{"formula": "gas-phase dissociative ionization e⁻ + Ga(allyl)Me → Ga(allyl)⁺ + CH3 + 2 e⁻", "xc": "CCSD(T)//ωB97X-D3(BJ)", "remark": "not checked against measurements", "thermodynamic threshold energy at 0 K [eV]": 8.53}